First-principles data

PBEsol on rescaled r2SCAN geometries gives oxygen trapped by the nickel vacancy in NiSi [Pnma] (O coordinated by 3 Si, vacancy formation energy included, O referenced to O2 gas and removed Ni to elemental Ni) (remark: not checked against measurements) a solution energy E_sol excluding zero-point energy of 0.01 eV and a solution energy with zero-point vibrational energy (ZPVE) evaluated at the r2SCAN level of 0.05 eV.
PBEsol on rescaled r2SCAN geometries gives an I interstitial in AlRh [Pm-3m] (ground-state site, I next to 2 Al and 4 Rh, Al displaced from lattice positions, reference I2(g)) (remark: not checked against measurements; the small cell strains the interstitial, raising its energy) a solution energy E_sol excluding zero-point energy of 11.51 eV and a solution energy with zero-point vibrational energy (ZPVE) evaluated at the r2SCAN level of 11.54 eV.
r2SCAN+rVV10 on r2SCAN geometries gives an additional nickel atom in the amorphous MgSiO3 matrix (in charge state +3, EF = (E_VBM + E_CBM)/2, averaged over the most favourable site per cell) (remark: not checked against measurements; a learned potential made the glass; charge or spin leaves the guest in some cells; the glass settled further in some cells) an E_sol (ref. bulk Ni) of 4.73 eV and an E_sol vs. isolated Ni atom of -0.12 eV.
DD-PBE0 on r2SCAN geometries predicts that an additional tungsten atom in the amorphous Zr2Al2O7 matrix (in charge state +2, EF = (E_VBM + E_CBM)/2, averaged over the most favourable site per cell) (remark: not checked against measurements; a learned potential made the glass) has an E_sol vs. isolated W atom of -5.45 eV.
PBEsol on r2SCAN geometries gives Cd substituting for N in Ti2CN [I41/amd] (atomically ordered alloy) (remark: not checked against measurements) a Cd impurity formation energy, referenced to bulk Cd and N2 of 8.80 eV.
HSE06 on r2SCAN geometries gives an additional gold atom in the amorphous La2O3 matrix (in charge state +1, EF = (E_VBM + E_CBM)/2, averaged over the most favourable site per cell) (remark: not checked against measurements; a learned potential made the glass; the glass settled further in some cells) an E_sol vs. isolated Au atom of -2.08 eV.
r2SCAN+rVV10 on r2SCAN geometries gives an additional titanium atom in the amorphous LaAlO3 matrix (for q = 0, averaged over cells with only the lowest-energy site of each counted) (remark: not checked against measurements; a learned potential made the glass; charge or spin leaves the guest in some cells) an E_sol (ref. bulk Ti) of 1.66 eV and an E_sol vs. isolated Ti atom of -3.22 eV.
RPBE on r2SCAN geometries gives Zn substituting for Mo in Mo2C [Pbcn] (remark: not checked against measurements) a Zn impurity formation energy, referenced to bulk Zn and bulk Mo of 1.65 eV.
RPBE on r2SCAN geometries predicts that Cd substituting for Ru in AlRu [Pm-3m] (remark: not checked against measurements) has a Cd impurity formation energy, referenced to bulk Cd and bulk Ru of 1.15 eV.
optB86b-vdW on r2SCAN geometries predicts that Mn substituting for P in MoP [P-6m2] (remark: not checked against measurements) has a Mn impurity formation energy, referenced to bulk Mn and bulk P of 3.23 eV.
RPBE on r2SCAN geometries predicts that an additional tungsten atom in the amorphous W64B20N16 matrix (initially placed in the largest voids and relaxed, averaged over sites) (remark: not checked against measurements; a learned potential made the glass) has an E_sol (ref. bulk W) of 0.71 eV.
DFT (r2SCAN) gives Ge substituting for Ru in Al3Ru2 [I4/mmm] (element-rich limits at μi = μi(pure element) or where a vacancy formation energy reaches zero, other compounds neglected) (remark: not checked against measurements) a dissolution energy of Ge from bulk Ge (Ru-rich) of 2.49 eV and a dissolution energy of Ge from bulk Ge (Al-rich) of 0.57 eV.
DD-PBE0 on r2SCAN geometries predicts that an additional nickel atom in the amorphous SnO2 matrix (in charge state +3, EF = (E_VBM + E_CBM)/2, averaged over the most favourable site per cell) (remark: not checked against measurements; a learned potential made the glass) has an E_sol vs. isolated Ni atom of -7.71 eV.
PBEsol on r2SCAN geometries predicts that Mn substituting for Si in ZrSi2 [Cmcm] (most stable of the symmetry-inequivalent sites, chemical-potential limits from the pure elements or the onset of spontaneous vacancies, other compounds neglected) (remark: not checked against measurements) has a dissolution energy of Mn from bulk Mn (Zr-rich) of 0.17 eV and a dissolution energy of Mn from bulk Mn (Si-rich) of 1.31 eV.
r2SCAN+rVV10 on r2SCAN geometries gives an interstitial Au atom in organosilicate glass (SiCOH) with 25% CH2 bridges (in charge state +2, EF = (E_VBM + E_CBM)/2, averaged over the most favourable site per cell) (remark: not checked against measurements; the glass is a bond-switching model; charge or spin leaves the guest in some cells) an E_sol (ref. bulk Au) of 6.68 eV and an E_sol vs. isolated Au atom of 2.86 eV.
r2SCAN+rVV10 on r2SCAN geometries predicts that an additional nickel atom in the amorphous Al3O3N matrix (in charge state +1, EF = (E_VBM + E_CBM)/2, averaged over the most favourable site per cell) (remark: not checked against measurements; a learned potential made the glass; the glass settled further in some cells) has an E_sol (ref. bulk Ni) of 1.77 eV and an E_sol vs. isolated Ni atom of -3.08 eV.
PBEsol on rescaled r2SCAN geometries predicts that fluorine trapped by the vanadium vacancy in VSi2 [P6222] (F neighboring 3 Si, incl. V vacancy formation, μ_F from HF with H2 as product, μ_V from pure V) (remark: not checked against measurements) has a solution energy E_sol excluding zero-point energy of 4.76 eV and a solution energy with zero-point vibrational energy (ZPVE) evaluated at the r2SCAN level of 4.70 eV.
DFT (r2SCAN) predicts that an extra Ti atom in amorphous Al2O3 (charge +3, Fermi level at mid-gap, mean over cells' lowest sites) (remark: not checked against measurements; a learned potential made the glass) has an E_sol (ref. bulk Ti) of -1.45 eV and an E_sol vs. isolated Ti atom of -6.09 eV.
DFT (r2SCAN) gives Mn substituting for Al in AlTi2N [P63/mmc] (remark: not checked against measurements) a Mn impurity formation energy, referenced to bulk Mn and bulk Al of 0.96 eV.
DFT (r2SCAN) gives a Pd interstitial in Mo3Si [Pm-3n] (remark: not checked against measurements) a dissolution energy of Pd, referenced to bulk Pd of 6.06 eV.
DFT (r2SCAN) gives Fe on V's site in V2AlC [P63/mmc] (remark: not checked against measurements) a Fe impurity formation energy, referenced to bulk Fe and bulk V of 1.58 eV.
DFT (r2SCAN) predicts that In substituting for N in Ta4N5 [I4/m] (most favorable crystallographically distinct site) (remark: not checked against measurements) has an In impurity formation energy, referenced to bulk In and N2 of 6.21 eV.
RPBE on rescaled r2SCAN geometries gives chlorine trapped by the aluminum vacancy in Al3Nb [I4/mmm] (symmetry-distinct Al site of lowest energy, 4 Cl–Nb and 8 Cl–Al contacts, vacancy creation included, Cl via conversion of HCl to H2, elemental Al reservoir) (remark: not checked against measurements) a solution energy E_sol excluding zero-point energy of 4.10 eV and a solution energy with zero-point vibrational energy (ZPVE) evaluated at the r2SCAN level of 4.08 eV.
RPBE on r2SCAN geometries gives Mg on Au's site in AuAl2 [Fm-3m] (rich limits set by the pure elements or spontaneous vacancies, ignoring other compounds) (remark: not checked against measurements) a dissolution energy of Mg from bulk Mg (Au-rich) of 2.91 eV and a dissolution energy of Mg from bulk Mg (Al-rich) of 1.65 eV.
DFT (r2SCAN) predicts that sulfur trapped by the tantalum vacancy in TaN [P-6m2] (S coordinated by 2 N, vacancy formation energy included, S referenced to S2 gas and removed Ta to elemental Ta) (remark: not checked against measurements) has a solution energy E_sol excluding zero-point energy of 5.87 eV and a solution energy E_sol including zero-point energy of 5.89 eV.
PBEsol on r2SCAN geometries gives Cd on Cu's site in CuAl2 [I4/mcm] (remark: not checked against measurements) a Cd impurity formation energy, referenced to bulk Cd and bulk Cu of 1.60 eV.
optB86b-vdW on r2SCAN geometries predicts that W substituting for Si in IrSi [Pnma] (element-rich limits at μi = μi(pure element) or where a vacancy formation energy reaches zero, other compounds neglected) (remark: not checked against measurements) has a dissolution energy of W from bulk W (Ir-rich) of 1.02 eV and a dissolution energy of W from bulk W (Si-rich) of 2.31 eV.
RPBE on r2SCAN geometries predicts that Bi substituting for C in TaC [Fm-3m] (element-rich limits at μi = μi(pure element) or where a vacancy formation energy reaches zero, other compounds neglected) (remark: not checked against measurements; may not be converged with the cell's size) has a dissolution energy of Bi from bulk Bi (Ta-rich) of 9.89 eV and a dissolution energy of Bi from bulk Bi (C-rich) of 10.30 eV.
HSE06 on r2SCAN geometries gives an added silver atom in amorphous SiOₓ at x = 1.5 (for q = 0, averaged over cells with only the lowest-energy site of each counted) (remark: not checked against measurements; the glass is a bond-switching model; charge or spin leaves the guest in some cells) an E_sol vs. isolated Ag atom of -0.12 eV.
PBEsol on r2SCAN geometries gives Zn substituting for Si in NiSi2 [Fm-3m] (remark: not checked against measurements) a Zn impurity formation energy, referenced to bulk Zn and bulk Si of -0.27 eV.
RPBE on r2SCAN geometries gives Ta substituting for Mo in AlMo3 [Pm-3n] (element-rich limits at μi = μi(pure element) or where a vacancy formation energy reaches zero, other compounds neglected) (remark: not checked against measurements) a dissolution energy of Ta from bulk Ta (Mo-rich) of -0.10 eV and a dissolution energy of Ta from bulk Ta (Al-rich) of -0.41 eV.
DFT (r2SCAN) predicts that Be on Ta's site in Ta2C [P-3m1] (remark: not checked against measurements) has a Be impurity formation energy, referenced to bulk Be and bulk Ta of 3.34 eV.